DFT results

crystal & case & functional & remark & ¹⁷O quadrupole coupling C_Q (eQV_zz/h) [MHz] & EFG asymmetry parameter η \\
\hline
low-density amorphous InGaZnO4 (4.75 g/cm³) & O atom (bonded to 2 In and 1 Ga; to 3 In and 1 Ga without the defect; 3.30 Å from the defect) at an O vacancy holding two H (charge +2; as one H on metal and a hydroxyl; the missing O was bonded to 2 In, 1 Ga and 1 Zn; nearest metals Zn at 2.0 Å, Ga at 2.1 Å, In at 2.6 Å, In at 2.7 Å and Ga at 3.3 Å) & r²SCAN & such values missed their lab check; a learned potential made the glass & 2.33 & 0.77 \\